{"compound": "*CH3CH2I → *CH3CHI + *H on Mo(110) predosed with oxygen to 10.7 atoms nm⁻²", "system": "1.12 nm² surface supercell", "method": "harmonic transition-state theory on optB88-vdW//rev-vdW-DF2", "remark": "the same calculation in rev-vdW-DF2 missed its lab check on clean surfaces' barriers; the layer has a lower arrangement that the search missed; the layer rearranges into a higher form than its reference, and a lower one may exist; any barrier to entering the layer is left out; further bonds break past the saddle", "log10 of the reaction probability per collision from the gas (300 °C, if the layer doesn't block it)": -3.5}